alpha-GaN, chromium at the gallium position (Cr_Ga), charge -1, spin 2, about C3v symmetry, nucleus: Ga with 4 N at 1.89 to 1.96 Å, 3.2 Å from the atom with the most spin, mean of 6 alike by hybrid DFT (HSE06) (remark: the isotropic part lacks core polarization) => ⁶⁹Ga A-tensor eigenvalue of least magnitude 12.9 MHz, ⁶⁹Ga A-tensor eigenvalue of intermediate magnitude 14.6 MHz, ⁶⁹Ga A-tensor eigenvalue of largest magnitude 15.3 MHz
monoclinic ZrO₂ (No. 14), gallium–vacancy defect pair (Ga_Zr–V_O), charge +2, spin 1/2, on the O site with 3 Zr at a mean 2.09 Å, about C1 symmetry, nucleus: Ga with 5 O at 1.92 to 2.03 Å, part of the defect, 1.97 Å from the atom with the most spin by hybrid DFT (HSE06) (remark: the isotropic part lacks core polarization) => ⁶⁹Ga A-tensor eigenvalue of least magnitude -79.1 MHz, ⁶⁹Ga A-tensor eigenvalue of intermediate magnitude -80.9 MHz, ⁶⁹Ga A-tensor eigenvalue of largest magnitude -82.0 MHz
beta-Ga2O3 (C2/m), Li on Ga's site next to N on O's site, charge +1, spin 1, on the Ga site with 4 O at a mean 1.84 Å and the O site with 3 Ga at a mean 1.91 Å, about C1 symmetry, nucleus: Ga with 5 O at 1.92 to 2.04 Å and 1 N at 2.20 Å, 2.2 Å from the atom with the most spin by hybrid DFT (HSE06) (remark: the isotropic part lacks core polarization) => ⁶⁹Ga A-tensor eigenvalue of least magnitude 28.2 MHz, ⁶⁹Ga A-tensor eigenvalue of intermediate magnitude 28.9 MHz, ⁶⁹Ga A-tensor eigenvalue of largest magnitude 53.0 MHz
zinc-blende GaAs, silicon–vacancy defect pair (Si_As–V_As), charge +1, spin 1/2, about Cs symmetry, nucleus: Ga with 3 As at 2.40 Å, 4.34 Å from the atom with the most spin, mean of 2 alike by hybrid DFT (HSE06) (remark: this charge is never the stable one; the isotropic part lacks core polarization) => ⁶⁹Ga A-tensor eigenvalue of least magnitude 6.22 MHz, ⁶⁹Ga A-tensor eigenvalue of intermediate magnitude 6.37 MHz, ⁶⁹Ga A-tensor eigenvalue of largest magnitude 42.6 MHz